Simulation summary

At the HISS level, H interstitial in an amorphous In-Mg mixed oxide (In:Mg = 5:1 by moles of metal) (145-atom sample no. 6, Fermi level at the conduction band minimum, against ½H2) (remark: a learned potential made the glass; the activation energy is too high, to judge by measurements on In-Ga-Zn oxides) shows a lowest formation energy plus long-range migration barrier (charge +1) of 0.17 eV.

At the r2SCAN level, AlIr (111) in Pm-3m (15.5 Å slab, with a stepped cut in a cell of 4.23 × 7.33 Å, for the Ir atom 1.49 Å below the outermost atom) (remark: r2SCAN probably overstates the clean faces' magnetism) shows a Bader charge (the lower of its 2 distinct values) of -2.63 e, a Bader charge (the higher of its 2 distinct values) of -2.08 e, a shortest Ir-Al distance (the lower of its 2 distinct values) of 2.493 Å, a shortest Ir-Al distance (the higher of its 2 distinct values) of 2.509 Å, an atomic magnetic moment (the lower of its 2 distinct values) of 0.01 μB and an atomic magnetic moment (the higher of its 2 distinct values) of 0.07 μB.

According to rev-vdW-DF2, the reaction Hf(NH3)CpCl3* → HfCpCl3* + NH3* on Hf/N-terminated HfN(100) (remark: the barrier may be far too high, as the path may not begin at the reactant's lowest pose) has a Hf-N distance in the transition state (breaking bond) of 3.05 Å, a magnitude of the transition state's imaginary frequency (rigid slab) of 86 cm-1, a net Bader charge on the adsorbate in the transition state of -0.85 e and a zero-point correction to the forward barrier of 0.06 eV.

At the HSE06 ΔSCF on r²SCAN+rVV10 geometries level, a Hf atom (bonded to 4 N, and to O of the surface) of intact adsorbed Hf(NMe2)4 on hydroxylated monoclinic HfO2(-111), with 2.3 terminal OH, 2.3 bridging OH and 2.3 H2O per nm² (coverage 0.76 per nm²) (remark: its lab check passed, but had no case like this; at best metastable, as a reacted form is lower; a bond of the surface opens; less sure for a transition metal in a compound) shows a core-level Hf 4f7/2 binding-energy shift (relative to the substrate's own line) of -0.60 eV.